* NpAsTe (space group P4/nmm): HSE density of electronic states g(E) within roughly 0.2 eV on either side of the Fermi level 0.568 states/eV per atom, spin polarization near the Fermi level 75.37 %, largest atomic spin magnetic moment 3.299 Bohr magnetons
* V₃Te₂ (space group I4/mmm): rVV10 (remark: without LO-TO splitting) maximum zone-center phonon frequency (no LO-TO splitting) 323 cm^-1
* Sc₂MnTeO₈ (space group Cmmm), vanadium substituting for tellurium, 1 in 4: GGA-PBEsol substitution energy -2.7 eV
* BaCd₂ (space group Imma), rubidium substituting for barium (Rb_Ba), 1 in 8: r²SCAN density of electronic states g(E) within roughly 0.4 eV on either side of the Fermi level 0.715 states/eV per atom
* CaPd4Al6 (space group P-6m2), neutral Pd vacancy (9-fold site), 33-atom cell: TM density of electronic states g(E) within roughly 0.4 eV on either side of the Fermi level 0.355 states/eV per atom
* BaAg₂GeS₄(001) slab (space group I222), 11.9 Å film: DFT-LDA EA 4.3 eV
* Sr₃In₂As₄ (space group C2/m): GW (G₀W₀@r2SCAN) calculated Eg^dir 1.026 eV
* Pt3Ag2 (space group R-3m), neutral Pt vacancy (next to 6 Ag and 6 Pt), 35-atom cell: r²SCAN density of electronic states g(E) within roughly 0.4 eV on either side of the Fermi level 0.776 states/eV per atom
* TiPt3S3TeSe4 (space group Cm): r2SCAN+D3(BJ) mean atomic volume 21 A^3/atom
* Mg₄RhGa (space group I4/mcm), cadmium substituting for gallium (Cd_Ga), 1 in 4: SevenNet-0 (machine-learned potential) substitution energy 0.4 eV
* MnPdP (space group P4/nmm), neutral manganese vacancy defect (Vac_Mn), 24-atom cell, from the pure elements: r²SCAN E_form 1.3 eV
* VCu₈ (space group I4/mmm): r²SCAN (remark: not the ground state) density of electronic states g(E) within roughly 0.4 eV on either side of the Fermi level 0.493 states/eV per atom, spin polarization near the Fermi level 25.43 %, largest atomic spin magnetic moment 2.104 Bohr magnetons
* Au₂In(101) slab (space group I4/mcm), 11.4 Å film: GGA-PBEsol density of electronic states g(E) within roughly 0.2 eV on either side of the Fermi level 0.416 states/eV per atom
* GaAl₃P₂As₂ (space group Amm2), neutral phosphorus-on-gallium antisite defect (P_Ga), 32-atom cell, from the pure elements: PET-OMat-S (machine-learned potential) E_form 2.3 eV
* Ca6SeTe5 (space group C2/m), (010) surface, 19.8 Å film: r²SCAN EA 2.9 eV
* Au₁₂CuIn₃ (space group P4/mmm), lead substituting for indium (Pb_In) (site 1 of 2), 1 in 6: r2SCAN+SOC density of electronic states g(E) within roughly 0.4 eV on either side of the Fermi level 0.323 states/eV per atom